Calculated properties

## InGaZnO<sub>4</sub> in a low-density amorphous state at 5.53 g/cm³, Zn atom (bonded to 4 O; 2.40 Å from the defect) at interstitial H (charge +1; as a hydroxyl; nearest metals Zn at 2.4 Å, In at 2.6 Å, In at 2.7 Å, Ga at 2.9 Å and In at 3.4 Å)
r2SCAN results
remark: such values missed their lab check; a learned potential made the glass; includes a lasting rearrangement of the glass
electric quadrupole interaction constant C_Q(⁶⁷Zn): 27.8 MHz
asymmetry parameter η of the electric field gradient tensor: 0.23